First-principles data

Ga1 N1 Zr2 (P63/mmc) by HSE -> theoretical band gap 0.00 eV
Al2 As4 In4 N1 Sb1 (Pm), +1.5% uniaxial strain along [100] by DFT-LDA -> theoretical band gap 0.00 eV